According to DFT (r2SCAN), B6TeO12 [R-3] has a computed band gap of 4.59 eV.
At the DFT (r2SCAN) level, HgAsP [Pna2_1] (temperature: 300) shows a lattice thermal conductivity in its best direction at 300 K by the Boltzmann equation in r2SCAN of 1.36 W/(m K), a mean lattice thermal conductivity with one isotope of each element at 300 K by the Boltzmann equation in r2SCAN of 1.09 W/(m K), a share of the heat-carrying phonons' scattering that is by four-phonon collisions at 300 K by the Boltzmann equation in r2SCAN of 19.3 %, a free path beyond which half of the heat is carried at 300 K by the Boltzmann equation in r2SCAN of 70.2 nm, a lattice thermal conductivity along a at 300 K by the Boltzmann equation in r2SCAN of 1.06 W/(m K) and a lattice thermal conductivity along b at 300 K by the Boltzmann equation in r2SCAN of 0.85 W/(m K).
At the DFT (r2SCAN) level, Cs3Al3Ti4SiO16 [P-42m] shows a shear modulus of 28 GPa and a Young's modulus of 76 GPa.
According to hybrid DFT (HSE06), AgAlTeS [Cc] has a computed least direct gap of 2.43 eV.
According to DFT (r2SCAN), LaTa2O6 [Pnma] has a volume of 13.2 Å³ per atom.
According to DFT (r2SCAN), Cd2Hf2(CN2)3N2 [R-3m] has a magnetic moment of 0.00 μB per atom.
According to a learned potential, on a structure that the potential relaxed and DFT didn't, Al4SiSe3 [P-3m1] has a volume by a learned potential, on a structure that it relaxed and DFT didn't of 23.29 Å³ per atom, a formation energy by a learned potential, on a structure that it relaxed and DFT didn't of -0.542 eV per atom and an energy above rivals by a learned potential, on a structure that it relaxed and DFT didn't of 131 meV per atom.
At the r2SCAN+rVV10 level, Na2SnBrCl3 [Imm2] shows a change of the mean refractive index with pressure of 71.03 10⁻³ per GPa, a largest stress-optic coefficient of 120.26 per TPa, a largest acousto-optic figure of merit for longitudinal sound of 422.24 10⁻¹⁵ s³/kg and a largest Brillouin figure n⁷p²/ρv of 12860 10⁻⁹ m² s/kg.